| Compound | System | Functional | Remark | Result |
|---|---|---|---|---|
| 4H-SiC (P63mc) with V on 2.78% of the Si sites (1.3×10²¹ cm⁻³) | periodic array of neutral dopants, site beside 4 C (quasi-cubic), at the undoped r2SCAN lattice, site symmetry m, no spin-orbit coupling | r2SCAN | not checked against measurements; another form is close in energy, and other methods may prefer it | computed second-lowest majority-spin impurity band in the forbidden gap, mean energy relative to the valence band edge 1.83 eV; computed E_min − E_VBM of the second-lowest majority-spin impurity band in the gap 1.73 eV; computed maximum energy of the second-lowest majority-spin in-gap impurity band above the VBM 1.90 eV; filling of the second-lowest spin-majority impurity band within the gap 0.0 %; localisation on V of the next-to-lowest majority-spin impurity band in the gap 84 %; weight of the second-lowest majority-spin in-gap impurity band on the atoms neighboring V 3 % |
| Mn-substituted 4H-SiC (P63mc, 6.25% of Si atoms replaced, dopant density 3.0×10²¹ cm⁻³) | neutral dopant in a periodic supercell, quasi-cubic site with 4 C neighbors, undoped r2SCAN lattice parameters, 3m site symmetry, without SOC | LAK on r²SCAN geometries | not checked against measurements; another form is close in energy, and other methods may prefer it | computed second-lowest majority-spin impurity band in the forbidden gap, mean energy relative to the valence band edge 1.82 eV; computed E_min − E_VBM of the second-lowest majority-spin impurity band in the gap 1.33 eV; computed maximum energy of the second-lowest majority-spin in-gap impurity band above the VBM 2.31 eV; filling of the second-lowest spin-majority impurity band within the gap 6 %; localisation on Mn of the next-to-lowest majority-spin impurity band in the gap 50 %; weight of the second-lowest majority-spin in-gap impurity band on the atoms neighboring Mn 30 % |
| O-doped BAs (F-43m, 6.25% of As sites substituted, 2.3×10²¹ cm⁻³) | periodic neutral dopants on C_2v sites, pristine r2SCAN cell, no SOC | HSE06 on r²SCAN geometries | not checked against measurements; the valence band edge is ill-defined | computed second-lowest majority-spin impurity band in the forbidden gap, mean energy relative to the valence band edge 1.16 eV; computed E_min − E_VBM of the second-lowest majority-spin impurity band in the gap 0.93 eV; computed maximum energy of the second-lowest majority-spin in-gap impurity band above the VBM 1.48 eV; filling of the second-lowest spin-majority impurity band within the gap 0.0 %; localisation on O of the next-to-lowest majority-spin impurity band in the gap 4 %; weight of the second-lowest majority-spin in-gap impurity band on the atoms neighboring O 54 % |
| F-43m InP host with titanium incorporated at 3.12% of the indium lattice positions (6.1×10²⁰ cm⁻³) | neutral dopants repeated periodically, r2SCAN-rVV10 lattice constants of the undoped host, site symmetry -42m, SOC neglected | LAK on r²SCAN geometries | not checked against measurements; another form is close in energy, and other methods may prefer it | computed second-lowest majority-spin impurity band in the forbidden gap, mean energy relative to the valence band edge 1.52 eV; computed E_min − E_VBM of the second-lowest majority-spin impurity band in the gap 1.48 eV; computed maximum energy of the second-lowest majority-spin in-gap impurity band above the VBM 1.56 eV; filling of the second-lowest spin-majority impurity band within the gap 0.0 %; localisation on Ti of the next-to-lowest majority-spin impurity band in the gap 78 %; weight of the second-lowest majority-spin in-gap impurity band on the atoms neighboring Ti 4 % |
| InAlP2 (P-4m2) with C on 6.25% of the Al sites (6.8×10²⁰ cm⁻³) | ordered alloy, periodic array of neutral dopants, at the undoped r2SCAN lattice, site symmetry m, no spin-orbit coupling | LAK on r²SCAN geometries | not checked against measurements; another form is close in energy, and other methods may prefer it | computed second-lowest majority-spin impurity band in the forbidden gap, mean energy relative to the valence band edge 2.03 eV; computed E_min − E_VBM of the second-lowest majority-spin impurity band in the gap 1.85 eV; computed maximum energy of the second-lowest majority-spin in-gap impurity band above the VBM 2.16 eV; filling of the second-lowest spin-majority impurity band within the gap 0.0 %; localisation on C of the next-to-lowest majority-spin impurity band in the gap 13 %; weight of the second-lowest majority-spin in-gap impurity band on the atoms neighboring C 30 % |